First-principles data

| Compound | Symmetry | System | Method | Remark | Electronic DOS in a window of about ±0.2 eV centered on the Fermi energy [states/eV per atom] |
|---|---|---|---|---|---|
| Nb₂AsP | Imm2 | (100) face, 10.2 Å film | r²SCAN | - | 0.526 |
| WMoN₂ (tungsten molybdenum nitride) | Imm2 | (100) face, 5.7 Å film | GGA-PBE | doubtful | 0.355 |
| In2GaN2As | Imm2 | (010) surface, 3.7 Å film | GGA-PBEsol | doubtful | 0.057 |
| TiNbO₄ (titanium niobium oxide) | Cmmm | - | GGA-PBE | - | 0.589 |